Computed values

crystal	symmetry	functional	bulk elastic modulus [GPa]
cubic BaSrLiRuO6	F-43m, No. 216	MACE-MPA-0 (machine-learned potential)	87
trigonal Nb2Ti3Mo4	P-3m1, No. 164	r2SCAN	183
Zr3TaMo8	R3m	SevenNet-0 (machine-learned potential)	199
K2LiCuPbO4	Cm	MACE-MPA-0 (machine-learned potential)	48
rhombohedral Zn3TlFeO6	R3m, No. 160	PET-OMat-S (machine-learned potential)	131
orthorhombic TaAu2	Immm, No. 71	PET-OMat-S (machine-learned potential)	187
hexagonal Ti6CuGa2	P-62m, No. 189	MACE-MPA-0 (machine-learned potential)	111
rhombohedral BaZn2Si	R3m, No. 160	r2SCAN	47
cubic Rh7Si	Fm-3m, No. 225	PET-OMat-S (machine-learned potential)	244
MgMnCu4Zn2	P4/mmm	PET-OMat-S (machine-learned potential)	101
rhombohedral WN2 (tungsten dinitride)	R-3m, No. 166	r2SCAN	340
NbPt2Al3	P4/mmm	r2SCAN	184
tetragonal SrCuZnGe2	I-4m2, No. 119	PBEsol	74
NbMoIr2Co4	Amm2	r2SCAN	253
tetragonal CrPtPd6	P4/mmm, No. 123	PET-OMat-S (machine-learned potential)	104
tetragonal FeRh2Al3	P4/mmm, No. 123	PBEsol	207
cubic NbW2	Fd-3m, No. 227	r2SCAN	258
MnTiF6	P-1	PBEsol	12
cubic Nb3Ag	Pm-3n, No. 223	PET-OMat-S (machine-learned potential)	152
1T-HfSe2	P-3m1	optPBE-vdW	30
tetragonal NbMn2Fe	P4/mmm, No. 123	PBEsol	228
orthorhombic Hf2CdC	Cmcm, No. 63	PET-OMAD-S (machine-learned potential)	119
Pb2NbN3	C2/c	PET-MAD-S 1.6 (machine-learned potential)	50
cubic YGaCl6	Fm-3m, No. 225	r2SCAN	45
ScOI	C2/m	rVV10	39
rhombohedral PtSe2 (platinum diselenide)	R-3m, No. 166	rev-vdW-DF2	40
monoclinic Pr2MnIr2	C2/m, No. 12	PET-OMat-S (machine-learned potential)	97
tetragonal Ta2PdSb3	P-4m2, No. 115	PBEsol	147
tetragonal RhCd3Cu4	I4/mmm, No. 139	HISS	101
monoclinic Nb10PdPt	C2/m, No. 12	PBEsol	200
tetragonal LaOs2Cd2C	P4/mmm, No. 123	PET-OMAD-S (machine-learned potential)	158
tetragonal LiCd2GaTe4	I-42m, No. 121	r2SCAN	35